Simulation summary

1. amorphous aluminum silicon scandium oxide (Al0.7Si0.2Sc0.1O1.6): a learned potential ρ_mass 2.871 g/cm^3, atom density 82.329 atoms/nm³, mean cation coordination number 4.490